We ran r²SCAN on YPd₁₅Sn₄ in P4/mmm and found that its density is 11.01 g/cm³, its energy above competing phases is 2 meV/atom, its cohesive energy is 4.49 eV/atom and its states at Fermi level is 0.13 per eV per atom.

When EuSnI4 in P2/m is calculated with r²SCAN (remark: the magnetic order is undecided), the net moment is 1.17 μB per atom.

We ran r²SCAN on Ti₄SiN₂ in Cmcm and found that its shear modulus is 118 GPa and its Young's modulus is 298 GPa.

We ran r2SCAN+rVV10 on zinc-blende CdSe in F-43m and found that its net moment is 0.00 μB per atom.

When AlSI in Pca21 is calculated with AFQMC on cohesion (against r2SCAN), the correction by AFQMC to the cohesive energy is 0.12 eV per atom.

We ran r²SCAN on CaLa₂SnN in P4/mmm and found that its energy of formation is -1.14 eV per atom.

We ran r²SCAN on Co₂MnSi in P4/mmm and found that its bulk modulus is 232 GPa.

When HfFe₄Al₈ in I4/mmm is calculated with r²SCAN, the density is 5.67 g/cm³, the energy above competing phases is -38 meV/atom, the cohesive energy is 4.50 eV/atom and the states at Fermi level is 0.40 per eV per atom.

When Si₃As₄ in P-43m is calculated with HSE06, the computed least direct gap is 1.02 eV.

We ran r²SCAN on Ni₅CoS₈ in R-3m and found that its shear modulus is 59 GPa and its Young's modulus is 155 GPa.

We ran r²SCAN on YCr(BO₃)₂ in R-3 and found that its bulk modulus is 177 GPa.

When the (210) surface of Ti₅S₄ in I4/m is calculated with r²SCAN, the surface energy is 0.88 J/m².